{"compound": "Ta(110) with 7.3×10¹⁴ F/cm² on its terrace", "system": "etch step *TaOF2 + *F → TaOF3(g) (the Ta is an adatom, and takes F from the terrace), 1.23 nm² cell", "method": "rev-vdW-DF2//r2SCAN+rVV10", "remark": "not checked against measurements; its electronic state is in doubt", "E_rxn to the isolated products [eV]": 2.81, "surface reaction energy before product desorption [eV]": 0.48, "E(adsorbed product, lowest form found) − E(reactant state) [eV]": 0.03}
{"compound": "C on Hf's site near the interface of monoclinic HfO2(001) on amorphous SiO2", "system": "0.4 Å into the monoclinic HfO2 from interface 2, at a site bonded to 7 O", "method": "HISS", "remark": "one site in one model; includes a wider rearrangement of the stack; its depth differs with its charge; the same calculation in HSE06 missed its lab check", "trap level E_t(0/-2) above E_V of monoclinic HfO2 [eV]": 5.23}
{"compound": "hydrolysis of Si(OH)3-OSi(CH3)3 at the Si-O bond by H2O in water (cluster model of a silylated oxide or low-k film)", "system": "3 further explicit waters, in pure water, associative path", "method": "PBE0-D3(BJ)/SMD//B3LYP-D4", "remark": "this method missed its lab check; in ωB97M-V/SMD it lies below a neighboring minimum, so is no barrier from that side", "Gibbs energy change at 25 °C on going from the separated reactants to transition state 1 (Si-O formation accompanied by 2 H transfers) [kJ mol⁻¹]": 88.0, "free energy of the hydrogen-transfer transition state TS2 with respect to the isolated reactants at 25 °C [kJ mol⁻¹]": 90.8, "G(TS3, Si-O breaking) − ΣG(isolated reactants) at 25 °C [kJ mol⁻¹]": 81.2}
{"compound": "hydroxylated wurtzite ZnO(10-10) with 3.0 terminal OH, 3.0 bridging OH and 3.0 H2O per nm²", "system": "N atom (in C4H12NSi; bonded to 2 C and Si) of the adsorbed product of the step O-H* + SiH2(NEt2)2 → O-SiH2(NEt2)* + HNEt2, coverage 0.75 per nm²", "method": "HSE06 ΔSCF on r2SCAN+rVV10 geometries", "remark": "not checked against measurements; the product may have lower forms", "N 1s binding energy shift with respect to N bonded to 2 C and Si in vapour-phase SiH2(NEt2)2 [eV]": -0.76}
{"compound": "m-ZrO2", "system": "substitutional chlorine on the oxygen site (Cl_{O}), on the O site with 3 Zr neighbours at a mean 2.09 Å, net spin 1 μB at charge 0 and 0 μB at charge -1", "method": "hybrid DFT (HSE06)", "remark": "the host also self-traps holes; such values missed their lab check", "spectral width of the emission at T = 0 K (h⁺ capture, initial q = -1) [eV]": 0.47}
{"compound": "alpha-quartz GeO2", "space_group": "P3121, no. 152", "system": "chlorine interstitial defect (Cl_{i}), in the lowest form on its migration path", "method": "DFT (PBEsol)", "remark": "not checked against measurements", "lowest eigenvalue of the elastic dipole tensor in charge state +1, with the Fermi level at the VBM (positive for lattice expansion) [eV]": 3.1, "intermediate principal value of the elastic dipole tensor (positive = expansive) for charge state +1, Fermi level at the VBM [eV]": 3.5, "highest principal component of the elastic dipole tensor, P_max (charge state +1, Fermi level at the valence band maximum, positive for expansion of the host) [eV]": 5.9}
{"compound": "β-Si3N4", "space_group": "P63/m, no. 176", "system": "zinc interstitial defect (Zn_{i}), charge +2", "method": "r2SCAN + T-matrix", "remark": "not checked against measurements; the defect's scattering is probably a little low; a charged defect's resonance can depend on the cell's size; this method makes the pure crystal's conductivity far too high; rough, as an atom is too loosely held to be harmonic", "lowest phonon resonance frequency (sharp or broad resonance) in the scattering phase shifts [THz]": 1.2}
{"compound": "polar Pca2₁ phase of HfO2 with 12.5 cat.% Gd and compensating vacancies on 3.12% of O sites", "system": "(111) film at +2% biaxial strain, one quasi-random Hf28Gd4O62 cell, uniform polarization reversal through the tetragonal structure", "method": "HSE06 on r2SCAN+rVV10 geometries", "remark": "not checked against measurements; the tetragonal structure is distorted; the reversed state isn't stable", "activation energy to reach the tetragonal phase [meV per formula unit]": 16.6}
{"compound": "freestanding ZrO2 membrane with (001) faces and 6 cation layers, derived from the polar oIII polymorph (Pca2_1)", "system": "polar axis c, 1×2 cell, with 2 × (OH⁻ added on the positive face and H⁺ added on the negative face), doped with 2 La for Zr and 1 O vacancy per 53 Å² cell, dopants in the middle layers", "method": "r2SCAN+rVV10", "remark": "not checked against measurements; the doped film is only metastable", "⟨ECoN⟩ of La": 6.0, "average length of the bonds formed by lanthanum [Å]": 2.381, "mean net atomic charge of La from Bader analysis [e]": 2.12, "shortest La–La distance [Å]": 3.58, "d_min(La–V_O) [Å]": 1.81, "average bond vector change in regions remote from the dopants [Å]": 0.16}
{"compound": "dissociation of WOF4* into WOF3* and F* on the Si-terminated (112) surface of tetragonal WSi2 precovered with 14.5 Si/nm²", "system": "1.24 nm² cell", "method": "optB88-vdW//rev-vdW-DF2", "remark": "the same calculation in rev-vdW-DF2 missed its lab check on clean surfaces' barriers; the search may have missed a lower arrangement of the layer; the clean surface's value is doubtful; it binds differently on the clean surface", "transition-state energy relative to that on the clean surface, both referenced to the gas phase [eV]": 0.14}
{"compound": "TiAl3", "space_group": "I4/mmm", "system": "dissolved Re, rich limits set by the pure elements or spontaneous vacancies, ignoring other compounds", "method": "DFT (r2SCAN)", "remark": "this method missed its lab check; this route is in doubt", "equilibrium E_a for Al-vacancy-assisted diffusion from the ground-state site, Ti-rich [eV]": 2.91, "equilibrium activation energy for diffusion by the Al vacancy mechanism, relative to its most stable site (Al-rich limit) [eV]": 5.66}
{"compound": "monoclinic HfO2", "system": "defect pair of substitutional aluminum on the hafnium site and substitutional calcium on the hafnium site (Al_{Hf}–Ca_{Hf}), charge -3", "method": "DFT (r2SCAN)", "Bader charge on a single O atom at 0.9 Å from the defect centre [e]": -1.44, "Bader charge on a single O atom at 2.2 Å from the defect centre [e]": -1.38, "Bader charge on a single O atom at 2.3 Å from the defect centre [e]": -1.40, "Bader charge on a single O atom at 2.5 Å from the defect centre [e]": -1.35, "Bader charge on a single Hf atom at 2.8 Å from the defect centre [e]": 2.62, "Bader charge on a single Hf atom at 3.0 Å from the defect centre [e]": 2.64}
{"compound": "gaseous IrCp(N2)", "system": "name: (cyclopentadienyl)(dinitrogen)iridium", "method": "CCSD(T)//ωB97X-D3(BJ)", "remark": "not checked against measurements", "ionization energy without geometry relaxation [eV]": 6.78, "ionization energy (adiabatic) [eV]": 6.63, "vertical electron affinity EA_v [eV]": 1.08, "adiabatic electron affinity [eV]": 1.38, "vertical detachment energy of the anion [eV]": 1.46}
{"compound": "shorted thin-film capacitor of wurtzite-structured Ga0.67Sc0.33N(0001) with N-terminated HfN(111) as top and bottom electrodes", "system": "8 cation planes thick, ordered alloy with zigzag chains of the rarer cation, rock-salt HfN strained to fit the film, abrupt single-domain model, planes counted from the interface that the polarization points away from", "method": "r2SCAN+rVV10", "remark": "not checked against measurements; an electrode reconstructed", "layer-resolved density of states at E_F for cation layer 1 [per eV per cation]": 6.4e-05, "layer-resolved density of states at E_F for cation layer 2 [per eV per cation]": 1.4e-05, "layer-resolved density of states at E_F for cation layer 3 [per eV per cation]": 3.8e-06, "layer-resolved density of states at E_F for cation layer 4 [per eV per cation]": 4.4e-06, "layer-resolved density of states at E_F for cation layer 5 [per eV per cation]": 1.6e-05, "layer-resolved density of states at E_F for cation layer 6 [per eV per cation]": 0.00015}
{"compound": "w-InN", "system": "substitutional arsenic on the nitrogen site (As_{N}), neutral, 1e20 defects/cm³", "method": "HSE06 (partly with r2SCAN force constants) + T-matrix and Boltzmann transport", "remark": "the same calculation in r2SCAN missed its lab check", "⟨τ_ph-def⁻¹⟩ at 0.5 THz [ns⁻¹]": 0.019, "⟨τ_ph-def⁻¹⟩ at 1 THz [ns⁻¹]": 0.53, "⟨τ_ph-def⁻¹⟩ at 1.5 THz [ns⁻¹]": 7.9, "⟨τ_ph-def⁻¹⟩ at 2 THz [ns⁻¹]": 130, "⟨τ_ph-def⁻¹⟩ at 3 THz [ns⁻¹]": 55, "⟨τ_ph-def⁻¹⟩ at 4 THz [ns⁻¹]": 49}
{"compound": "bare anatase TiO2(101)", "system": "ordered monolayer of the phosphonic acid C12H24F3O3P (R-PO(OH)2 → RPO3H* + H*, R = 12,12,12-trifluorododecyl, H* on a surface anion), 3.88 molecules per nm², 3 per cell", "method": "rev-vdW-DF2", "remark": "not checked against measurements; protons moved, so the layer isn't quite the equation's product", "ΔE_rxn per molecule (vs uncoated surface + gas, negative if favourable) [eV]": -3.01, "area-normalised energy of reaction between the uncoated substrate and the vapour (negative when exothermic) [eV/nm²]": -11.7}
{"compound": "bare monoclinic WO3(001)", "system": "ordered monolayer of the carboxylic acid C8H8O2 (R-COOH → RCOO* + H*, R = benzyl, H* on a surface anion)", "method": "r2SCAN+rVV10 on rev-vdW-DF2 geometries", "remark": "not checked against measurements; a small difference, which magnifies errors; at one density or more, protons moved, so the layer isn't quite the equation's product", "energy change per molecule added on taking the packing density from 1.84 to 3.69 per nm² (negative if energy is released) [eV]": -1.8}
{"compound": "gaseous RhMeF", "system": "name: fluoro(methyl)rhodium", "method": "G0W0@ωB97X-D3(BJ)//ωB97X-D3(BJ)", "remark": "not checked against measurements", "IE of occupied level 13, numbered from the top with degenerate levels merged [eV]": 14.8, "IE of occupied level 14, numbered from the top with degenerate levels merged [eV]": 14.9, "IE of occupied level 15, numbered from the top with degenerate levels merged [eV]": 22.5, "IE of occupied level 16, numbered from the top with degenerate levels merged [eV]": 33.4}
{"compound": "single H substituting for one O in amorphous In–Ta oxide of composition In:Ta = 5:1", "system": "charge +1, with H bonded to In at 1.79 Å, and 2.41 Å from the nearest O", "method": "DFT (r2SCAN)", "remark": "a learned potential made the glass; this method's wavenumbers just missed their lab check", "highest harmonic vibrational frequency of H [cm-1]": 1585, "QTAIM charge of H [e]": -0.48}
{"compound": "Lu-doped antipolar orthorhombic Pbca Hf0.5Zr0.5O2 with 6.25% Lu on the cation sites and 1.56% charge-compensating O vacancies on the O sites", "system": "clamped to the polar phase's (111) plane at -2% biaxial strain, in its own lowest orientation, one quasi-random Hf15Zr15Lu2O63 cell", "method": "DFT (r2SCAN)", "remark": "not checked against measurements", "computed band gap (counting any defect levels) [eV]": 3.86}
{"compound": "amorphous Hf2Si2O5N2", "system": "reaction Hf-O + HCl → Hf-Cl + H-O of one molecule with one Hf-O bond, mean over 3 typical bonds", "method": "rev-vdW-DF2 on r2SCAN+rVV10 geometries", "remark": "the same calculation in r2SCAN+rVV10 missed its lab check on reaction energies; a learned potential made the glass; the search is unsure in glasses with a metal; many such bonds gave no path; at some sites the attacked bond doesn't fully break; at some sites it includes a lasting rearrangement of the glass", "overall reaction energy from the free gas molecule and guest-free glass to the product (negative if downhill) [eV]": 0.29}
{"compound": "Al5Mo", "space_group": "R-3c, no. 167", "system": "defect pair of an oxygen interstitial defect and a vacancy on the aluminum sublattice (O_{i}–V_{Al}), vacancy on the 18e Al site", "method": "DFT (r2SCAN)", "ΔV_rel, 192-site supercell [Å3]": 0.6, "d_min(defect–Al) [Å]": 1.83, "distance from the O defect atom to the center of the vacant site [Å]": 1.74}
{"compound": "polar Pca2₁ phase of HfO2 with 12.5 cat.% Y and compensating vacancies on 3.12% of O sites", "system": "(001) film at -2% biaxial strain, one quasi-random Hf28Y4O62 cell, uniform polarization reversal through the tetragonal structure", "method": "DFT (r2SCAN)", "remark": "the same calculation in r2SCAN+rVV10 missed its lab check; real films switch at far lower fields", "intrinsic switching field from the maximum slope of the energy path, forward [MV/cm]": 9.3, "intrinsic coercive field for backward switching, from the steepest slope of the energy path [MV/cm]": 3.1}
{"compound": "interstitial N near the a-HfO2/a-InGaZn4O7 interface", "system": "0.6 Å into the amorphous HfO2 from interface 2, bonded to 3 O at charge +5, bonded to 1 Hf + 1 In + 1 O + 1 Zn at charge -1", "method": "DFT (r2SCAN)", "remark": "one site in one model; one charge is only metastable; includes a wider rearrangement of the stack; the defect moves or rebonds away from this site; not converged with the cell's size; the same calculation in HSE06 missed its lab check", "E_t − E_v (0/-1), a-InGaZn4O7 [eV]": 1.48}
{"compound": "reaction Ru(cyclo[CH2CHCHCHCHCH])(PhEt)* → Ru(PhEt)* + cyclo[CH2CHCHCHCHCH]* on Ru(0001)", "system": "PhEt: ethylbenzene", "method": "harmonic transition-state theory on r2SCAN+rVV10//rev-vdW-DF2", "remark": "the same calculation in rev-vdW-DF2 missed its lab check on barriers; only an estimate, as no saddle converged", "300 °C reverse rate constant per site at unit coverages, log10(k/s⁻¹)": 2.9}
{"compound": "H/Si(100)-(2×1) at 1 ML coverage (one H on each dimerized Si)", "system": "band of the C-C stretch of CH bonded to two C and Ru (mixed with the bend of CH bonded to two C and Ru; the 3rd highest in wavenumber of 3 such; 2 modes per cell) at the reacting site after the step Si-H* + Ru(EtCp)(dmpd) → Si-Ru(EtCp)* + Hdmpd (dmpd = 2,4-dimethylpentadienyl), 1.2 nm² cell", "method": "DFT (PBEsol)", "remark": "the product may have lower forms", "intensity-weighted mean harmonic frequency [cm-1]": 1349}
{"compound": "(101) face of α-cristobalite (SiO2) bearing 4.9 single silanols (≡Si–OH) per square nanometre", "system": "reaction O-WF5* + HCOOH → O-WF4(O2CH)* + HF (co-reactant's ligand exchange; following O-H* + WF6 → O-WF5* + HF; the grafted W is bonded to one O of the surface), 1.63 nm² cell", "method": "HSE06-D3(BJ)//r2SCAN+rVV10", "remark": "r2SCAN+rVV10 missed its lab check on barriers; a higher saddle may lie on the way", "energy barrier relative to the adsorbed reactants [eV]": 1.13, "saddle-point energy relative to the reactant asymptote [eV]": 0.30, "reverse barrier height measured from the adsorbed product state [eV]": 0.52, "overall activation energy (maximum energy increase from any state to any later state, including desorption) [eV]": 1.15}
{"compound": "reaction in water in which H2O2, acting with HF, oxidizes the Ge–Si bond of GeH(OH)2-SiH3 (a molecular model of SiGe)", "system": "3 further explicit waters, etchant at 1 mol/L, its parts already together, multistep oxidation", "method": "ωB97M-V/SMD//B3LYP-D4", "remark": "this method missed its lab check", "electronic energy of the reactant complex relative to the isolated reactants [kJ mol⁻¹]": -45.6, "electronic energy of the first transition state relative to the separated reactants (Si-F forms, Ge-Si breaks and 4 H transfers) [kJ/mol]": -4.1, "electronic energy of the first intermediate relative to the separated reactants (with the bond broken and nothing in its place) [kJ/mol]": -62.3, "electronic energy of the second intermediate relative to the separated reactants (with the bond broken and nothing in its place) [kJ/mol]": -71.1, "relative electronic energy of TS3 (transfer of 2 H, separated reactants = 0) [kJ mol⁻¹]": -44.7, "electronic energy of the third intermediate relative to the separated reactants (with the bond broken and nothing in its place) [kJ/mol]": -73.4}
{"compound": "ordered Sc0.125Al0.875N", "space_group": "Cm, no. 8", "system": "arsenic interstitial defect (As_{i}), an ordered alloy", "method": "hybrid DFT (HSE06)", "remark": "a lower state may be missing; not converged with the cell's size; this method missed its lab check on levels", "zero-phonon line energy E_ZPL for capture of a hole by the defect with charge -1 [eV]": 3.11, "relaxation energy for hole capture in charge state -1 [eV]": 0.65, "average phonon energy for hole capture in charge state -1 [meV]": 73, "S (Huang–Rhys, lower bound) for h⁺ capture at q = -1": 8.8, "classical activation energy for non-radiative capture of a hole by the defect with charge -1 [eV]": 2.34, "peak emission energy E_em for hole capture at charge -1 (if radiative) [eV]": 2.46}
{"compound": "Pt", "space_group": "Fm-3m, no. 225", "system": "interstitial argon (Ar_{i}) diffusion, at rest Ar takes a site of Pt and pushes that atom out", "method": "PBEsol on rescaled r2SCAN geometries", "remark": "not checked against measurements; run without spin, though r2SCAN would give the crystal moments; the small cell strains the interstitial, raising its energy; the small cell strains the saddle, raising its energy; the barrier differs much at the rougher settings that chose the path; reaching this path from the most stable site may cost more", "migration barrier for 3D diffusion without ZPE correction [eV]": 0.49, "activation energy for three-dimensional migration including r2SCAN zero-point energy [eV]": 0.48}
{"compound": "HfF3-NH2 + HF/H3O⁺ reaction (aq, Hf–N cleavage, cluster model of oxidized Hf nitride surface)", "system": "3 further explicit waters, etchant at 1 mol/L, its parts already together, a path on which the metal first binds the new group", "method": "r2SCAN-D4/SMD//B3LYP-D4", "remark": "this method missed its lab check; the metal has fewer neighbors than in many solids, so may react far more easily than its film; the metal may hold too few waters; ωB97M-V's barriers on metals are below measured ones", "Δ‡G at 25 °C (greatest increase from the reactants or any preceding local minimum) [kJ mol⁻¹]": 45.6, "log10 of the per-bond transition state theory rate in s⁻¹ at 25 °C with 1 M preformed etchant complex": 4.8}
{"compound": "amorphous In-Ga-Zn oxide (In:Ga:Zn = 2:3:1)", "system": "O atom (bonded to 3 In and 1 Zn; 3.69 Å from the defect) at an O vacancy holding one H (charge -1; as H on metal; the missing O was bonded to 1 In, 1 Ga and 1 Zn; nearest metals In at 1.8 Å, Zn at 2.1 Å, Ga at 2.3 Å, In at 3.2 Å and In at 3.3 Å)", "method": "DFT (r2SCAN)", "remark": "such values missed their lab check; a learned potential made the glass; it may ionize in a larger cell; metals trap two of the electrons, and in HSE06 such forms are almost never as stable as charge +1; includes a lasting rearrangement of the glass", "C_Q (e²qQ/h) of ¹⁷O [MHz]": -3.74, "quadrupole asymmetry parameter η": 0.62}